{"compound": "TaRu3", "space_group": "P63/mmc", "system": "neutral Ta-on-Ru antisite, 24-atom cell, Ru-rich", "method": "GGA-PBEsol", "formation enthalpy [eV]": 0.4}
{"compound": "Zn2Cd2S3Te", "space_group": "#6", "system": "neutral antisite Zn on the Cd sublattice (next to 3 S and 1 Te), 32 atoms per supercell, pure elements as reference", "method": "r2SCAN+SOC", "remark": "doubtful: it includes the strain energy of another functional's geometry", "formation enthalpy [eV]": -0.3}
{"compound": "In3AlAs2Sb2", "space_group": "P1", "system": "neutral As vacancy (next to 2 Al and 2 In), 32-atom cell, from the pure elements", "method": "HSE06", "remark": "doubtful: it includes the strain energy of another functional's geometry", "formation enthalpy [eV]": 3.4}
{"compound": "In3HfSc2", "space_group": "#123", "system": "neutral Sc vacancy defect, 24 atoms per supercell, pure elements as reference", "method": "GGA-PBEsol", "formation enthalpy [eV]": 1.4}
{"compound": "ordered Sn0.375Ge0.5625Si0.0625", "space_group": "#8", "system": "neutral Ge vacancy defect (site 9 of 9), 32 atoms per supercell, pure elements as reference", "method": "MACE-MPA-0 (machine-learned potential)", "remark": "doubtful: a label or description may not fit the structure that was computed", "formation enthalpy [eV]": 1.3}
{"compound": "AgAu5", "space_group": "#123", "system": "neutral Au vacancy defect (site 2 of 3), 24-atom supercell, Ag-rich conditions", "method": "r²SCAN", "formation enthalpy [eV]": 0.4}
{"compound": "ordered Sn0.25Si0.25Ge0.5", "space_group": "#1", "system": "neutral antisite Sn on the Si sublattice (site 4 of 4), 32 atoms per supercell, pure elements as reference", "method": "SCAN", "remark": "doubtful: it includes the strain energy of another functional's geometry", "formation enthalpy [eV]": 0.1}
{"compound": "Ga8RuZr2", "space_group": "#123", "system": "neutral Ru vacancy defect, 44 atoms per supercell, pure elements as reference", "method": "PET-MAD-S 1.6 (machine-learned potential)", "formation enthalpy [eV]": 1.3}
{"compound": "Cd4Hg2Se5Te", "space_group": "Cm", "system": "neutral Cd vacancy (site 4 of 4), 36-atom cell, from the pure elements", "method": "r²SCAN", "remark": "doubtful", "formation enthalpy [eV]": 3.2}
{"compound": "AgY3Mg2", "space_group": "#123", "system": "neutral Ag vacancy defect, 24 atoms per supercell, pure elements as reference", "method": "r2SCAN+D3(BJ)", "formation enthalpy [eV]": 1.7}
{"compound": "Sn2AuSb", "space_group": "#160", "system": "neutral Sn vacancy defect (site 1 of 2), 28 atoms per supercell, pure elements as reference", "method": "GGA-PBEsol", "remark": "doubtful", "formation enthalpy [eV]": 0.5}
{"compound": "CdGeTeO6", "space_group": "P312", "system": "neutral Cd interstitial, 27-atom cell, from the pure elements", "method": "GGA-PBEsol", "formation enthalpy [eV]": 2.4}
{"compound": "AlZnCuCa", "space_group": "#160", "system": "neutral Zn vacancy defect, 32 atoms per supercell, pure elements as reference", "method": "r²SCAN", "formation enthalpy [eV]": 0.9}
{"compound": "Zr4HfSe7Te3", "space_group": "#156", "system": "neutral antisite Hf on the Zr sublattice (site 2 of 4), 45 atoms per supercell, pure elements as reference", "method": "MS1", "remark": "doubtful: it includes the strain energy of another functional's geometry", "formation enthalpy [eV]": 0.2}
{"compound": "Ca3Mg2Au3", "space_group": "P63/mcm", "system": "neutral Mg-on-Ca antisite, 32-atom cell, from the pure elements", "method": "r2SCAN+SOC", "remark": "doubtful: it includes the strain energy of another functional's geometry", "formation enthalpy [eV]": 0.6}
{"compound": "La3InO3", "space_group": "C2/m", "system": "neutral O interstitial, 28-atom cell, from the pure elements", "method": "SevenNet-0 (machine-learned potential)", "formation enthalpy [eV]": -4.5}
{"compound": "CuAg4", "space_group": "#12", "system": "neutral interstitial N, 30-atom supercell, Cu-rich conditions", "method": "optB88-vdW", "remark": "doubtful: it includes the strain energy of another functional's geometry", "formation enthalpy [eV]": 2.4}
{"compound": "HgAl2Po4", "space_group": "I-4", "system": "neutral Al vacancy (site 1 of 2), 35-atom cell, from the pure elements", "method": "r2SCAN+D3(BJ)", "remark": "doubtful: it includes the strain energy of another functional's geometry", "formation enthalpy [eV]": 2.4}
{"compound": "SnSi7Ge8", "space_group": "Amm2", "system": "neutral Sn-on-Si antisite (site 2 of 4), 32-atom cell, from the pure elements", "method": "LDA", "remark": "doubtful: it includes the strain energy of another functional's geometry", "formation enthalpy [eV]": 0.1}
{"compound": "FeRuSr2O6", "space_group": "#12", "system": "neutral Ru vacancy defect, 40 atoms per supercell, pure elements as reference", "method": "r2SCAN+rVV10", "remark": "doubtful: it includes the strain energy of another functional's geometry", "formation enthalpy [eV]": 5.2}
{"compound": "Sn5Mg3O8", "space_group": "#6", "system": "neutral Sn vacancy defect (site 3 of 5), 32 atoms per supercell, pure elements as reference", "method": "LDA", "remark": "doubtful: it includes the strain energy of another functional's geometry", "formation enthalpy [eV]": 2.4}
{"compound": "Ga2ZnAuCa", "space_group": "#44", "system": "neutral antisite Ca on the Ga sublattice (4-fold site), 25 atoms per supercell, pure elements as reference", "method": "r²SCAN", "formation enthalpy [eV]": 0.8}
{"compound": "Cd3Zn2S2Te3", "space_group": "Cm", "system": "neutral S vacancy (next to 3 Cd and 1 Zn), 30-atom cell, from the pure elements", "method": "LDA", "remark": "doubtful: it includes the strain energy of another functional's geometry", "formation enthalpy [eV]": 3.4}
{"compound": "ordered Sn0.25Ge0.75", "space_group": "#160", "system": "neutral antisite Sn on the Ge sublattice (site 6 of 6), 32-atom supercell, Ge-rich conditions", "method": "PET-OMat-S (machine-learned potential)", "formation enthalpy [eV]": 0.1}
{"compound": "Sn2CuPd5", "space_group": "#55", "system": "neutral Cu vacancy defect, 32 atoms per supercell, pure elements as reference", "method": "PET-OMAD-S (machine-learned potential)", "formation enthalpy [eV]": 0.7}
{"compound": "GaY6Sb2", "space_group": "#157", "system": "neutral Sb vacancy defect, 27 atoms per supercell, pure elements as reference", "method": "SevenNet-0 (machine-learned potential)", "formation enthalpy [eV]": 3.2}
{"compound": "Zn15Cu", "space_group": "#187", "system": "neutral interstitial O, 48-atom supercell, Zn-rich conditions", "method": "SOGGA", "remark": "doubtful: it includes the strain energy of another functional's geometry", "formation enthalpy [eV]": -1.4}
{"compound": "CeNi2Si2", "space_group": "I4/mmm", "system": "neutral Si vacancy, 25-atom cell, from the pure elements", "method": "PET-OMat-S (machine-learned potential)", "formation enthalpy [eV]": 2.8}
{"compound": "Zn3Hg3Se2Te4", "space_group": "#8", "system": "neutral Se vacancy defect (site 1 of 2), 36 atoms per supercell, pure elements as reference", "method": "r2SCAN+rVV10", "formation enthalpy [eV]": 1.8}
{"compound": "RhNa2F6", "space_group": "#162", "system": "neutral F self-interstitial, 27 atoms per supercell, pure elements as reference", "method": "GGA-PBEsol", "remark": "doubtful", "formation enthalpy [eV]": 0.2}
{"compound": "Al3TiZr2", "space_group": "#194", "system": "neutral Ti vacancy defect, 36 atoms per supercell, pure elements as reference", "method": "r²SCAN", "formation enthalpy [eV]": 1.3}
{"compound": "MoNb2Se6", "space_group": "#2", "system": "neutral antisite Nb on the Mo sublattice, 36 atoms per supercell, pure elements as reference", "method": "PET-OMat-S (machine-learned potential)", "remark": "doubtful: it includes the strain energy of another functional's geometry", "formation enthalpy [eV]": -0.7}